DFT results

imidazole adsorbed on amorphous SiO2 with 2.1 OSiMe3 and 2.1 OH per nm², molecularly adsorbed at 0.69 per nm² by rev-vdW-DF2//r2SCAN+rVV10 (remark: not checked against measurements; distant slab atoms move, so it may depend on the cell's size; one small patch, and a learned potential made the glass; the surface is metastable, as it has a lower form) => adsorption energy (negative if bound) -0.77 eV
gas-phase dissociation AlHMe⁺ → AlMe⁺ + H by ωB97M-V//ωB97X-D3(BJ) (remark: not checked against measurements) => dissociation energy at 0 K 3.12 eV
zincite (ZnO), V<sub>Zn</sub> defect, charge -1, spin 1/2, about Cs symmetry, nucleus: Zn with 4 O at 1.96 to 1.98 Å, 4.82 Å from the atom with the most spin, mean of 2 alike by PBEsol on HSE06 geometries => net spin on the atom (in its Voronoi cell) 0.003 electrons
3C-SiC (F-43m), Ru on C's site, neutral by PBEsol (partly with r2SCAN force constants) + T-matrix (remark: not checked against measurements; from a small supercell, whose images affect the defect strongly) => resonant phonon-scattering frequency 2.9 THz
asymmetric 88° (9 2 -1)/(-4 3 -19) interface in a bicrystal of C11b WSi<sub>2</sub> by r²SCAN => excess volume per area 0.34 Å, shortest Si-Si distance 2.30 Å, shortest Si-W distance 2.29 Å, shortest W-W distance 2.91 Å
bare C54 TiSi<sub>2</sub>(001) surface, reaction MoO2Br2 → MoOBr2* + O*, 1.57 nm² supercell by optB88-vdW//r2SCAN+rVV10 (remark: r2SCAN+rVV10 missed its lab check on barriers; a higher saddle may lie on the way; other bonds change too; the slab has a lower form) => transition-state energy (relative to the separated reactants) -5.17 eV
the reaction Ir(Cp)* + H* → Ir* + CpH* on Si-terminated IrSi(011) (axes b < a < c) by rev-vdW-DF2 (remark: this method missed its lab check; only an estimate, as no saddle converged) => activation barrier from the separately adsorbed reactants 2.31 eV
sphalerite-type Zn<sub>0.67</sub>Mg<sub>0.33</sub>O with Sn occupying 2.08% of the cation sublattice and compensating vacancies occupying 2.08% of it, fully relaxed Zn<sub>30</sub>Mg<sub>16</sub>SnO<sub>48</sub> supercell, one special quasi-random structure by r2SCAN+rVV10 (remark: not checked against measurements) => energy relative to the wurtzite phase 40.7 meV per formula unit
α-Ge, (P<sub>Ge</sub> + As<sub>Ge</sub>) complex, 0 charge state, lattice parameters fixed at experimental values by r²SCAN => Bader charge of Ge (mean over 3 atoms 2.6 Å from the defect's centre) 0.18 e, Bader charge of Ge (mean over 3 atoms 3.7 Å from the defect's centre) 0.10 e, Bader charge of Ge (mean over 3 atoms 4.4 Å from the defect's centre) 0.03 e, Bader charge of Ge (mean over 2 atoms 4.5 Å from the defect's centre) 0.00 e, Bader charge of Ge (mean over 3 atoms 5.0 Å from the defect's centre) 0.01 e
the gas-phase dissociative ionization e⁻ + BH2(CO) → BH(CO)⁺ + H + 2 e⁻ by CCSD(T)//ωB97X-D3(BJ) (remark: not checked against measurements) => thermochemical threshold energy at 0 K 13.02 eV
amorphous In-Ga-Zn oxide (In:Ga:Zn = 4:2:3), In atom (with a share of the trapped electrons; neighbours O at 2.18, 2.23, 2.23, 2.24 and 2.41 Å; nearest metal Zn at 2.85 Å; 4.45 Å from the defect) at interstitial H (charge -1; as a hydroxyl; nearest metals Zn at 2.6 Å, In at 2.6 Å, In at 2.7 Å, Ga at 2.8 Å and Ga at 3.1 Å) by HSE06 on r2SCAN geometries (remark: such values missed their lab check, which had only other elements; a learned potential made the glass; it may ionize in a larger cell; metals trap two of the electrons, and in HSE06 such forms are almost never as stable as charge +1) => quadrupole coupling C_Q of ¹¹⁵In -151 MHz, field-gradient asymmetry η 0.59
C<sub>2</sub>H<sub>2</sub> on the bare (010) surface of orthorhombic NiSi (Pnma, b the shortest lattice parameter), molecularly adsorbed at 0.89 per nm² by RPBE (remark: the thin slab distorts; the surface is metastable, as it has a lower form) => shortest bond from adsorbate C to surface Si 1.90 Å